Computed values

We ran r2SCAN meta-GGA on Ca7Ge6 (space group Pnma) and found that its magnetisation is 0.018 T and its spin polarisation at Fermi level is -33 %.
We ran r2SCAN meta-GGA on Nb3Ru4Sn (space group Pmma) and found that its states at Fermi level with spin-orbit coupling is 0.85 per eV per atom.
We ran r²SCAN+U on Li5FeSi2O8 (space group C2) and found that its volume is 10.4 Å³ per atom.
We ran r²SCAN+U shifted to the HSE06 gap on Cs2NiIrO6 (space group P-3m1) and found that its refractive index at 589 nm (across c) is 2.36 and its refractive index at 589 nm (along c) is 3.09.
We ran r2SCAN meta-GGA on Ti4Mo3Ir (space group Pmmm) and found that its energy of formation is -0.34 eV per atom.
When NiClF2 (space group R-3m) is calculated with r²SCAN+U+rVV10, the magnetisation is 0.26 T and the spin polarisation at Fermi level is -4 %.
When ZnSbF6 (space group R-3) is calculated with r2SCAN meta-GGA, the quadrupole coupling size (Sb) is 11.3 MHz, the highest NQR line (Sb) is 3.39 MHz, the field gradient Vzz (F) is 15.0 ×10²¹ V/m² and the field gradient's asymmetry (F) is 0.15.
We ran r²SCAN+rVV10 on C6H10O5 (space group C2) and found that its electron mass (at 14° from [101]) is 6.0 m_e, its electron mass (along b) is 43 m_e and its electron mass (at 31° from c) is 48 m_e.
We ran r2SCAN meta-GGA on SrIn2S4 (space group Cmcm) and found that its mean Bader charge (Sr) is 1.55 e, its mean Bader charge (In) is 1.44 e and its mean Bader charge (S) is -1.11 e.
When AgAu2 (space group P-3m1) is calculated with r2SCAN meta-GGA, the resistivity times mean free path along worst axis is 9.72 ×10⁻¹⁶ Ω m².
When Ba2Mg(BO3)2 (space group R-3m) is calculated with r2SCAN meta-GGA, the electron density of states mass is 2.9 m_e, the effective density of conduction states at 300 K is 1.3e+20 per cm³, the distance to the next conduction band is 0.01 eV, the hole mass is 1.6 m_e, the hole density of states mass is 1.9 m_e and the effective density of valence states at 300 K is 6.5e+19 per cm³.
When Fr3PaF8 (space group I4/mmm) is calculated with r2SCAN meta-GGA, the distance to the next conduction band is 0.00 eV, the hole mass is 25 m_e, the hole density of states mass is 23 m_e, the effective density of valence states at 300 K is 2.8e+21 per cm³ and the distance to the next valence band is 0.00 eV.